Within rev-vdW-DF2, Zn₄Pt₄AgCuLa₂ (P2/m) (remark: doubtful: it includes the strain energy of another functional's geometry) is found to have an energy of mixing from LaAgPt2Zn2 and LaCuPt2Zn2 in the Cccm structure of -0.410 meV/atom.